* Ca4LaSe5 (space group I4/mmm): r²SCAN+rVV10 plasma frequency 2.41 eV, rms Fermi velocity 5.92 ×10⁵ m/s, resistivity times mean free path 52.6 ×10⁻¹⁶ Ω m², lowest plasma frequency 0.73 eV, highest plasma frequency 2.90 eV, resistivity times mean free path along best axis 36.7 ×10⁻¹⁶ Ω m²
* hexagonal CePtIn (space group P$\bar{6}$2m, no. 189): DFT (r2SCAN) plasma frequency 2.65 eV, rms Fermi velocity 2.13 ×10⁵ m/s, resistivity times mean free path 20.3 ×10⁻¹⁶ Ω m², lowest plasma frequency 2.33 eV, highest plasma frequency 3.21 eV, resistivity times mean free path along best axis 12.7 ×10⁻¹⁶ Ω m²
* tetragonal Ca$_{2}$Cu$_{3}$ZnSi$_{4}$ (space group P$\bar{4}$m2, no. 115): DFT (r2SCAN) plasma frequency 5.08 eV, rms Fermi velocity 7.29 ×10⁵ m/s, resistivity times mean free path 14.4 ×10⁻¹⁶ Ω m², lowest plasma frequency 4.01 eV, highest plasma frequency 5.53 eV, resistivity times mean free path along best axis 12.4 ×10⁻¹⁶ Ω m²
* orthorhombic Sc$_{3}$Bi$_{2}$Te (space group Fddd, no. 70): r²SCAN+rVV10 plasma frequency 3.34 eV, rms Fermi velocity 5.38 ×10⁵ m/s, resistivity times mean free path 24.6 ×10⁻¹⁶ Ω m², lowest plasma frequency 3.19 eV, highest plasma frequency 3.50 eV, resistivity times mean free path along best axis 22.3 ×10⁻¹⁶ Ω m²